Simulation summary

clean Ru(0001), reaction HfCl4 → HfCl3* + Cl* at a full inhibitor layer of acetone (bound by acetone → C3H5O* + ½ H2; 4.4 per nm²), less one molecule per cell,, in-plane cell area 1.57 nm², pressure of the gas 10 Pa / transition-state theory on rev-vdW-DF2//r2SCAN+rVV10 (remark: not checked against measurements; from a constrained structure, not a true saddle; the inhibitors move aside, over an unknown barrier; the product can fall back, so it assumes a further step that takes 1 s; with estimated vibrations) / log10 of the net turnover frequency in s⁻¹ at 150 °C, neglecting competing reactions: 1.6 / log10 of the net turnover frequency in s⁻¹ at 250 °C, neglecting competing reactions: -1.2 / log10 of the net turnover frequency in s⁻¹ at 350 °C, neglecting competing reactions: -3.1
methylated amorphous SiO2 (a model of SiOCH), with 2.8 Si-CH3 and 1.4 OH per nm², carrying the product of O-H* + MoCp2H2 → O-MoH2(C5H5)* + CpH, H2 adsorbed, in-plane cell area 1.45 nm², pressure of the gas 10 Pa / transition-state theory on optB88-vdW//r2SCAN+rVV10 (remark: not checked against measurements; one patch of a glass that a learned potential made; the slab may have a lower form) / log10(equilibrium coverage) of the molecularly adsorbed species at 250 °C, as a fraction of sites and with reactions neglected: -9.1
OH-covered m-HfO2(-111) (terminal hydroxyls: 2.3 nm⁻², bridging hydroxyls: 2.3 nm⁻²), MoO2Cl2 adsorbed on a full inhibitor layer of (dimethylamino)trimethylsilane (bound by SiMe3(NMe2) + H* → SiC3H9* + C2H7N; 3.1 per nm²), in-plane cell area 1.31 nm², pressure of the gas 10 Pa / transition-state theory on ωB97M-V//r2SCAN+rVV10 (remark: not checked against measurements; with estimated vibrations) / log10(equilibrium coverage) of the molecularly adsorbed species at 400 °C, as a fraction of sites and with reactions neglected: -10.2
amorphous MoO3 with 4.1 × 10¹⁴ OH/cm² (model of Mo native oxide), reaction Ru(tmm)(CO)3 → Ru(tmm)(CO)2* + CO (Ru(tmm)(CO)3 = tricarbonyl(trimethylenemethane)ruthenium) at a full inhibitor layer of ethanol (bound by EtOH + OH* → C2H5O* + H2O; 3.4 per nm²), less one molecule per cell,, 1.46 nm² periodic slab model / HSE06-D3(BJ)//r2SCAN+rVV10 (remark: not checked against measurements; one patch of a glass that a learned potential made) / reaction energy before product desorption, relative to the separated reactants: 0.72 eV / ΔE_rxn (separated reactants → separated products): 0.87 eV
W(110), with half a layer of O in threefold hollows (2×1), bis(ethylcyclopentadienyl)ruthenium adsorbed on a full inhibitor layer of (dimethylamino)trimethylsilane (bound by SiMe3(NMe2) → SiC3H9* + C2H6N*; 1.2 per nm²), 1.70 nm² cell / r2SCAN+rVV10 (remark: not checked against measurements) / adsorption energy for molecular (undissociated) adsorption, negative if favorable: -1.09 eV
AlN(0001), with NH2 on three in four of the top Al atoms and NH3 on the rest, carrying the product of N-H* + Ru(acac)2(CO)2 → N-Ru(acac)(CO)2* + Hacac, reaction Ru(acac)(CO)2* + H2 → RuH(CO)2* + Hacac, 1.00 nm² periodic slab model / rev-vdW-DF2//r2SCAN+rVV10 (remark: not checked against measurements; the polar slab has an unscreened field; the precursor's own reaction is doubtful) / reaction energy before product desorption, relative to the separated reactants: -0.46 eV / ΔE_rxn (separated reactants → separated products): 0.30 eV / gaseous product desorption energy: 0.75 eV
bare Cu(111), reaction Al(iBu)3 → Al(iBu)2* + iBu* (Al(iBu)3 = triisobutylaluminium) at a full inhibitor layer of aniline (bound by aniline → C6H6N* + ½ H2; 5.4 per nm²), less one molecule per cell,, 1.48 nm² cell, gas at 10 Pa / transition-state theory on rev-vdW-DF2//r2SCAN+rVV10 (remark: not checked against measurements; a surface atom is drawn up, over an unknown barrier; from a constrained structure, not a true saddle; the final products' energy is unknown; with estimated vibrations) / log10 of the net turnover frequency in s⁻¹ at 150 °C, neglecting competing reactions: -22.3 / log10 of the net turnover frequency in s⁻¹ at 250 °C, neglecting competing reactions: -18.5 / log10 of the net turnover frequency in s⁻¹ at 350 °C, neglecting competing reactions: -15.9
amorphous Si3N4 with 4.3 NH2 and 4.3 NH per nm², tetrakis(dimethylamido)hafnium adsorbed on a full inhibitor layer of (3-aminopropyl)triethoxysilane (bound by APTES → SiC9H22NO3* + H*; 1.7 per nm²), 1.16 nm² cell / ωB97M-V//r2SCAN+rVV10 (remark: not checked against measurements; one patch of a glass that a learned potential made; the reference layer relaxed to a lower form; the slab has a lower form) / adsorption energy for molecular (undissociated) adsorption, negative if favorable: -1.08 eV
bare WC(0001), W termination, reaction C4H12NSi* → CH3* + C3H9NSi* at a full inhibitor layer of (dimethylamino)trimethylsilane (bound by SiMe3(NMe2) → SiC4H12N* + CH3*; 1.1 per nm²), 0.88 nm² periodic slab model / RPBE//r2SCAN+rVV10 (remark: r2SCAN+rVV10 missed its lab check on layers' densities and losses) / activation energy barrier: 0.92 eV
bare Co(0001), reaction Ru(acac)2(CO)2 → C12H13O6Ru* + H* (by C-H scission; Ru(acac)2(CO)2 = bis(acetylacetonato)dicarbonylruthenium), 1.47 nm² cell / RPBE//r2SCAN+rVV10 (remark: not checked against measurements) / reaction energy from the separated reactants to the adsorbed products, with the surface annealed: 1.33 eV
amorphous Al2O3 with 7.2 OH per nm², trimethylindium adsorbed on a full inhibitor layer of (dimethylamino)trimethylsilane (bound by SiMe3(NMe2) + H* → SiC3H9* + C2H7N; 2.7 per nm²), 1.11 nm² cell, gas at 10 Pa / transition-state theory on HSE06-D3(BJ)//r2SCAN+rVV10 (remark: not checked against measurements; one patch of a glass that a learned potential made; the slab has a lower form; with estimated vibrations) / log10(equilibrium coverage) of the molecularly adsorbed species at 250 °C, as a fraction of sites and with reactions neglected: -5.8
amorphous Ta2O5 with 4.7 OH per nm², H2 adsorbed on a full inhibitor layer of ethanol (bound by EtOH + OH* → C2H5O* + H2O; 4.7 per nm²), 1.27 nm² cell / HSE06-D3(BJ)//r2SCAN+rVV10 (remark: r2SCAN+rVV10 missed its lab check on layers' densities and losses; one patch of a glass that a learned potential made; the slab has a lower form) / adsorption energy for molecular (undissociated) adsorption, negative if favorable: -0.10 eV
bare TiN(100), WOCl4 adsorbed on a full inhibitor layer of butanethiol (bound by BuSH → C4H9S* + ½ H2; 5.6 per nm²), less one molecule per cell,, 1.78 nm² cell / r2SCAN+rVV10 (remark: not checked against measurements; it binds more strongly between the inhibitors; the adsorbed precursor is ionized, so this holds only at about one per cell; the reference layer relaxed to a lower form) / adsorption energy for molecular (undissociated) adsorption, negative if favorable: -0.96 eV
hydroxylated wurtzite ZnO(0001) (5.6 bridging OH/nm²), reaction O-H* + Ru(EtCp)2 → O-Ru(EtCp)* + EtCpH (Ru(EtCp)2 = bis(ethylcyclopentadienyl)ruthenium), 1.08 nm² periodic slab model / HSE06-D3(BJ)//r2SCAN+rVV10 (remark: not checked against measurements; the polar slab has an unscreened field) / reaction energy before product desorption, relative to the separated reactants: 0.46 eV / ΔE_rxn (separated reactants → separated products): 1.47 eV / gaseous product desorption energy: 1.01 eV
wurtzite CoO(0001) with 5.7 bridging OH per nm² (a model of cobalt's native oxide), carrying the product of O-H* + Mo(NtBu)2(NMe2)2 → O-Mo(NtBu)2(NMe2)* + HNMe2, reaction Mo(NtBu)2(NMe2)* + H2 → MoH(NtBu)(NHtBu)(NMe2)*, in-plane cell area 1.40 nm², pressure of the gas 10 Pa / transition-state theory on optB88-vdW//r2SCAN+rVV10 (remark: not checked against measurements; the reference surface relaxed to a lower form; this method nearly closes the oxide's gap) / Arrhenius activation energy for reaction from the adsorbed state (250 °C): 1.12 eV / base-10 logarithm of the unimolecular rate constant from the adsorbed state in s⁻¹ at 250 °C: -1.1 / log10 of the backward rate constant (s⁻¹) at 250 °C: 2.7 / log10 of the forward rate per site in s⁻¹ at 250 °C, ignoring the reverse reaction: -8.1
bare Mo(110), reaction Ru(tmm)(CO)3 → Ru(tmm)(CO)3* (between the inhibitors; Ru(tmm)(CO)3 = tricarbonyl(trimethylenemethane)ruthenium) at a full inhibitor layer of (dimethylamino)trimethylsilane (bound by SiMe3(NMe2) → SiC5H14N* + ½ H2; 2.0 per nm²), 1.54 nm² cell, gas at 10 Pa / transition-state theory on rev-vdW-DF2//r2SCAN+rVV10 (remark: not checked against measurements; from a constrained structure, not a true saddle; its electronic state is in doubt; the inhibitors move aside, over an unknown barrier; the top may be a constrained point on the way into the layer; with estimated vibrations) / Arrhenius activation energy for reaction from the adsorbed state (250 °C): 0.44 eV / base-10 logarithm of the unimolecular rate constant from the adsorbed state in s⁻¹ at 250 °C: 6.7